DFT results

formula & case & theory & remark & log10 of the net rate per site in s⁻¹, ignoring competing reactions (150 °C) & log10 of the net rate per site in s⁻¹, ignoring competing reactions (250 °C) & log10 of the net rate per site in s⁻¹, ignoring competing reactions (350 °C) & log10 of the net rate per site in s⁻¹, ignoring competing reactions (450 °C) \\
\hline
a-SiO$_2$ with a Si-CH$_3$ coverage of 4.1 nm⁻² & reaction BuSH → SBu* + H* (by S-H scission, opening one of the surface's Si-O bonds; BuSH = butanethiol), at a gas pressure of 10 Pa, in a 1.45 nm² simulation cell & transition-state theory on optB88-vdW//r²SCAN+rVV10 & r2SCAN+rVV10 missed its lab check on sticking probabilities; may include the release of crowding strain; one patch of a glass that a learned potential made; the product can fall back, so it assumes a further step that takes 1 s; the slab may have a lower form & -12.7 & -13.0 & -13.2 & -13.3 \\